First-principles data

Within GGA-PBEsol, K2TlInCl8 (space group I-4) (at 2 GPa) is found to have a volume of 26.8 Å³ per atom.
Zn2MgAl2 (space group I4/mmm) was studied in GGA-PBEsol (remark: without LO-TO splitting), where its highest zone-center phonon frequency equals 326 cm⁻¹.
SrPb4Se5 (space group Immm) was studied in r²SCAN, where its mean electronic relative permittivity equals 12.64 and its long-wavelength refractive index (mean over directions) equals 3.555.
Within PET-OMAD-S (machine-learned potential), TiZn2Sb (space group P4/mmm) is found to have a formation energy of -0.17 eV per atom.
Within SevenNet-l3i5 (machine-learned potential), BaAl4Ge2Si (space group P4/mmm) (remark: doubtful: it relaxed to a cell whose proportions differ from the given one's by over 8%) is found to have a formation energy of -0.20 eV per atom.
B19 TiPt (space group Pmma) (-1% biaxial strain in the (001) plane) was studied in EAM (force field), where its lowest optical phonon at the zone centre (negative if imaginary) equals 58.46 cm⁻¹.
PdAuO2 (space group R-3m) was studied in HSE, where its formation energy equals 0.37 eV per atom.
TaNbCo2Si2 (space group P-4m2) was studied in MACE-MPA-0 (machine-learned potential), where its elastic constant C44 equals 67.95 GPa, its Poisson's ratio (Hill average) equals 0.341, its longitudinal speed of sound in a polycrystal equals 5.997 km/s, its transverse speed of sound in a polycrystal equals 2.949 km/s and its elastic Debye temperature equals 398.2 K.
CaCd2ZnO4 (space group Imma) was studied in HSE, where its volume equals 12.4 Å³ per atom.
Within r²SCAN, Sc2CSb (space group P63/mmc) (at the lattice parameters of Ti2CSb) is found to have a mean distance to the nearest neighbour of 2.356 Å and a mean distance from the Sc site to its 3 nearest neighbours of 2.197 Å.
Nb4Co (space group I4/m) was studied in r²SCAN, where its volume equals 16.5 Å³ per atom.
GdPt5Al2 (space group I4/mmm) was studied in r²SCAN, where its lowest optical phonon at the zone centre (negative if imaginary) equals 71.99 cm⁻¹.